Computed values

| Crystal | System | Theory | Remark | ¹⁷O C_Q [MHz] |
|---|---|---|---|---|
| InGaZnO4 (amorphous, quench rate = 3 K/ps) | O atom (bonded to 2 In, 1 Ga and 1 Zn; 2.78 Å from the defect) at an O vacancy holding one H (charge +1; as H on metal; the missing O was bonded to 3 In and 1 Zn; nearest metals In at 2.1 Å, In at 2.1 Å, In at 2.5 Å, Zn at 2.7 Å and Ga at 3.1 Å) | HSE06 on r²SCAN geometries | such values missed their lab check; a learned potential made the glass | -1.81 |
| In-Ga-Zn oxide (amorphous, 2:2:1 metal atomic ratio) | O atom (bonded to 1 In and 2 Ga at 1.83 to 2.19 Å), quenched, defect-free, sample ID 6 | r²SCAN with semicore states | such values missed their lab check; a learned potential made the glass; the sign means little, as η is near 1 | -2.50 |
| amorphous indium-gallium oxide (2:1 In:Ga) | O atom (bonded to 2 In and 1 Ga at 1.84 to 2.15 Å), quenched, defect-free, sample ID 1 | r²SCAN with semicore states | such values missed their lab check; a learned potential made the glass | 3.50 |
| In-Ga-Zn oxide (amorphous, 4:2:3 metal atomic ratio) | O atom (bonded to 3 In and 1 Ga; 3.03 Å from the defect) at an O vacancy (charge 0; the missing O was bonded to 3 In and 1 Zn; nearest metals In at 1.9 Å, In at 2.2 Å, Zn at 2.3 Å, In at 2.3 Å and Zn at 3.2 Å) | LAK on r²SCAN geometries | such values missed their lab check; a learned potential made the glass; it may ionize in a larger cell | 2.26 |
| In-Ga-Zn oxide (amorphous, 5:1:6 metal atomic ratio) | O atom (bonded to 2 In and 1 Zn at 1.95 to 2.18 Å), quenched, defect-free, sample ID 1 | HSE06 on r²SCAN geometries | such values missed their lab check; a learned potential made the glass | 5.58 |